Computed values

Compound & Symmetry & Theory & Result \\
\hline
tetragonal CuInSnSe$_{4}$ & #82 & r2SCAN+rVV10 & rms displacement at 298 K (Cu, c) 0.136 Å; rms displacement at 298 K (Cu, perpendicular to c) 0.143 Å; rms displacement at 298 K (In, c) 0.119 Å; rms displacement at 298 K (In, perpendicular to c) 0.116 Å; rms displacement at 298 K (Sn, c) 0.101 Å; rms displacement at 298 K (Sn, perpendicular to c) 0.119 Å \\
tetragonal ZnMnAl$_{4}$Se$_{8}$ & #81 & r2SCAN+rVV10 & rms displacement at 298 K (Se, c) 0.104 Å; rms displacement at 298 K (Se, perpendicular to c) 0.102 Å \\
NaBa3PdO6 & R-3c & r2SCAN & rms displacement at 298 K (O, c) 0.088 Å; rms displacement at 298 K (O, perpendicular to c) 0.092 Å \\
monoclinic Ra$_{2}$MnCl$_{6}$ & #14 & r2SCAN+U+rVV10 & rms displacement at 298 K (Cl, a) 0.146 Å; rms displacement at 298 K (Cl, b) 0.146 Å; rms displacement at 298 K (Cl, c) 0.141 Å \\